MoS2, PKA on the Mo sublattice, 2H phase, S coordination 6, 150 atoms, 0 K, r2SCAN+rVV10 a and c, Miller-Bravais recoil direction [0.69 0.31 -1 -0.51], 31° from the nearest bond, impact parameter 1.2 Å relative to the S atom 2.1 Å ahead, one trajectory, recoil energy 22.6 eV; r²SCAN molecular dynamics; final N_vac(Mo): 0.00; final N_vac(S): 0.00; number of surviving interstitials, off-site atoms and antisites: 2; number of replacement atoms (excluding antisites): 0.00; final displacement of the primary knock-on atom: 2.2 Å